According to GAM, a tin dopant on a cobalt site (SnCo) in Sr2CoNbO6 (strontium cobalt niobium oxide) in Fm-3m, No. 225 (1 in 4) (remark: doubtful: the cells may be in different spin or electronic states, so their differences needn't come from the stated change) has a substitution energy of -5.20 eV.

At the LDA level, Cd substituting for Sb in HfPdSb in Pnma (1 in 8) (remark: doubtful: it includes the strain energy of another functional's geometry) shows a substitution energy of 0.82 eV.

According to r2SCAN+rVV10, Cs substituting for Rb (5-fold site) in Rb2SiS3 in C2/m (1 in 12) has a substitution energy of -0.11 eV.

According to r2SCAN+D3(BJ)-ATM, a carbon dopant on a nitrogen site (CN) (site 2 of 4) in Sc5Al3N8 (scandium aluminum nitride) in P2/m, No. 10 (1 in 16) has a substitution energy of 4.39 eV.